Simulation summary

Q: What does Slack's formula on r²SCAN+rVV10's elastic constants give for marshite (CuI)?
A: The lattice thermal conductivity at 300 K by Slack's formula is 2.2 W/(m K).
Measurements on it find a thermal conductivity of 1.68 W/(m K) (sphalerite).